DFT results

[HSE06] Ba2PbSrO4 [P4/mmm] (remark: doubtful: the cell and its end members may not have kept one structure): energy of mixing from Ba3SrO4 and Pb3SrO4 in the Pm-3m structure = -14.05 meV/atom
[r2SCAN] BaPb2SrO4 [P4/mmm] (remark: doubtful: the cell and its end members may not have kept one structure): energy of mixing from Ba3SrO4 and Pb3SrO4 in the Pm-3m structure = -11.55 meV/atom